Simulation summary

Q: What does DFT-r2SCAN give for a (101)-oriented surface of BaLi2SiS4 [No. 121]?
A: The surface energy γ is 0.6 J/m^2.

Task: estimate the DFT-r2SCAN result for a (11-20)-oriented surface of Cu4SnP10 (copper tin phosphide) [No. 160].
Answer: surface energy γ 0.9 J/m^2